Calculated properties

PdNiSi4 (P4/mmm)
functional: PBEsol
volumetric mass density: 5.325 g/cm3
average nearest-neighbour interatomic distance: 2.375 Å
cell parameter a: 3.846 Å
cell parameter along the c axis: 5.849 Å
average distance from the Pd site to its 8 nearest neighbors: 2.480 Å

LiAsH6 (R-3)
functional: r²SCAN
volumetric mass density: 2.123 g/cm3
average nearest-neighbour interatomic distance: 1.647 Å
cell parameter a: 4.409 Å
cell parameter along the c axis: 12.25 Å
avg. 1NN shell distance (H site): 1.606 Å

WCu (P4/nmm)
functional: PBEsol
volumetric mass density: 14.81 g/cm3
average nearest-neighbour interatomic distance: 2.569 Å
cell parameter a: 3.176 Å
cell parameter along the c axis: 5.497 Å
average distance from the W site to its 14 nearest neighbors: 2.822 Å

TaGeC2 (R3m)
functional: PBEsol
volumetric mass density: 8.816 g/cm3
average nearest-neighbour interatomic distance: 2.020 Å
cell parameter a: 3.266 Å
cell parameter along the c axis: 16.98 Å
average distance from the Ge site to its 4 nearest neighbors: 2.011 Å

MoIr3 (P-6m2)
functional: PBEsol
volumetric mass density: 19.53 g/cm3
average nearest-neighbour interatomic distance: 2.694 Å
cell parameter a: 2.737 Å
cell parameter along the c axis: 8.813 Å
average distance from the Ir site to its 12 nearest neighbors: 2.730 Å

wurtzite boron nitride
functional: rev-vdW-DF2
volumetric mass density: 3.464 g/cm3
average nearest-neighbour interatomic distance: 1.565 Å
cell parameter a: 2.551 Å
cell parameter along the c axis: 4.221 Å
smallest separation between any boron atom and another atom: 1.565 Å
measured: density 3.48 g/cm³ (wurtzite, 300 K), a = 2.56, c = 4.23 Å (wurtzite)

cubic titanium(IV) carbide, +0.8% (110) biaxial strain
functional: PBEsol
volumetric mass density: 4.970 g/cm3
average nearest-neighbour interatomic distance: 2.150 Å
shortest center-to-vertex distance in the Ti coordination polyhedron: 2.150 Å
longest Ti bond length in the first coordination shell: 2.164 Å
lattice strain Δd/d0 of the (110) planes: -0.459 %
measured: unstrained TiC (Fm-3m): density 4.92 g/cm³ (298 K)

Li2MgZnAs2 (P-4m2)
functional: PBEsol
volumetric mass density: 3.853 g/cm3
average nearest-neighbour interatomic distance: 2.597 Å
mean nearest-neighbour (NN) distance of zinc for a coordination number of 4: 2.573 Å
mean nearest-neighbour (NN) distance of magnesium for a coordination number of 4: 2.644 Å